Simulation summary

We ran r²SCAN+rVV10 on Au2PbSb in P-6m2 and found that its net magnetic moment is 0.00 μB/atom.

When BeIBr in P3m1 is calculated with rev-vdW-DF2, the net magnetic moment is 0.00 μB/atom.

We ran r²SCAN+rVV10 on cesium lead iodide in Cmcm and found that its net magnetic moment is 0.00 μB/atom.

We ran r2SCAN on Sc<sub>2</sub>Zr<sub>12</sub>Ni<sub>10</sub>Cu<sub>41</sub> in P-6 and found that its net magnetic moment is 0.00 μB/atom.

We ran r2SCAN on SrCo<sub>2</sub>PtO<sub>6</sub> in C2/m and found that its net magnetic moment is 0.00 μB/atom.

We ran r²SCAN+rVV10 on Ga<sub>6</sub>Al in R-3m and found that its net magnetic moment is 0.00 μB/atom.

When CuTiSe<sub>2</sub> in P-3m1 is calculated with PBE, the net magnetic moment is 0.14 μB/atom.

We ran r2SCAN on delafossite CuRhO<sub>2</sub> in R-3m and found that its net magnetic moment is 0.00 μB/atom.

When Mg<sub>2</sub>Pt in Pnma is calculated with r2SCAN, the net magnetic moment is 0.00 μB/atom.

We ran r2SCAN on Ti<sub>6</sub>CuGe in Pm-3 and found that its net magnetic moment is 0.00 μB/atom.

When Ca<sub>2</sub>GaSbO<sub>6</sub> in P2<sub>1</sub>/c is calculated with r2SCAN, the net magnetic moment is 0.00 μB/atom.

We ran r2SCAN on TiNbRu<sub>2</sub> in Fm-3m and found that its net magnetic moment is 0.00 μB/atom.

We ran r2SCAN on PoO2 in Pbcn and found that its net magnetic moment is 0.00 μB/atom.

When LiPtGe in P6<sub>3</sub>/mmc is calculated with r2SCAN, the net magnetic moment is 0.00 μB/atom.

We ran r2SCAN on Cu<sub>3</sub>AsS<sub>4</sub> in P-43m and found that its net magnetic moment is 0.00 μB/atom.

We ran r2SCAN on LiAgO<sub>2</sub> in Pnma and found that its net magnetic moment is 0.00 μB/atom.

When zirconium tritelluride in P2<sub>1</sub>/m is calculated with r²SCAN+rVV10, the net magnetic moment is 0.00 μB/atom.

When Cu3Au-type La<sub>3</sub>In is calculated with r²SCAN+rVV10 (remark: the magnetic order is undecided), the net magnetic moment is 0.17 μB/atom.

When LaAgSn in P6<sub>3</sub>mc is calculated with r2SCAN, the net magnetic moment is 0.00 μB/atom.

When TiIrP in F-43m is calculated with vdW-DF3-opt2, the net magnetic moment is 0.00 μB/atom.

We ran r2SCAN on HfIrH3 in Cmcm and found that its net magnetic moment is 0.00 μB/atom.

We ran r2SCAN on LaRhGe<sub>3</sub> in I4mm and found that its net magnetic moment is 0.00 μB/atom.

We ran HSE06 on cadmium tin phosphide chalcopyrite and found that its net magnetic moment is 0.00 μB/atom.

When Y<sub>2</sub>Ti<sub>3</sub>O<sub>9</sub> in P2<sub>1</sub>/m is calculated with r2SCAN, the net magnetic moment is 0.00 μB/atom.

When HgCd<sub>2</sub> in Fmm2 is calculated with r²SCAN+rVV10, the net magnetic moment is 0.00 μB/atom.

When CaGeTe<sub>2</sub> in R-3m is calculated with r2SCAN, the net magnetic moment is 0.00 μB/atom.

We ran r2SCAN on Tl<sub>2</sub>Ba<sub>3</sub>N<sub>4</sub> in Pnna and found that its net magnetic moment is 0.00 μB/atom.

When Li<sub>2</sub>SbTe<sub>9</sub> in P-3m1 is calculated with r²SCAN+rVV10, the net magnetic moment is 0.00 μB/atom.

When TlPbSeF in R3m is calculated with rev-vdW-DF2, the net magnetic moment is 0.00 μB/atom.

When Mg<sub>2</sub>Hg in Pmma is calculated with r2SCAN, the net magnetic moment is 0.00 μB/atom.

We ran r²SCAN+rVV10 on Y<sub>2</sub>B<sub>3</sub>C<sub>2</sub> in Cmmm and found that its net magnetic moment is 0.00 μB/atom.

When pyrochlore yttrium dititanate in Fd-3m is calculated with PBE0, the net magnetic moment is 0.00 μB/atom.